Calculated properties

Formula  Case  Functional  Remark  IIR per cell (in-plane, x + y) [km/mol]
alpha-cristobalite SiO2 (101) surface carrying 4.9 × 10¹⁴ single silanols/cm²  band of the Si-O stretch of OH bonded to Hf and Si (one mode per cell) at the reacting site before the step O-HfCl3* + MeOH → O-HfCl2(OMe)* + HCl (earlier: HfCl4 binds at O-H and loses Cl as HCl), 1.6 nm² supercell  PBEsol  not checked against measurements; less sure, as it couples to atoms that were held; rough, from few k-points  280